cubic tungsten (#229), under [221] uniaxial tensile stress
functional: DFT-r2SCAN
shortest W–W bond length at peak stress among bonds present in the unstrained crystal: 2.67 Å
longest W–W bond length at peak stress (bonds as defined in the unstrained crystal): 3.48 Å